Calculated properties

elemental silicon [Fd-3m, no. 227], Na_i at the 90° Shockley partial, Burgers vector 1/6⟨112⟩, line along ⟨110⟩, glide plane (111), core structure: glide set, with the single-period reconstruction, one defect per 15.4 Å of line by r²SCAN → distance from Na to its nearest atom (at the core, charge +1) 2.69 Å, Löwdin charge of Na (at the core, charge +1) 0.76 e, distance of its best site from the core's centre (charge +1) 3.3 Å, excess Voronoi volume of its best site in the clean core (charge +1) 1.2 %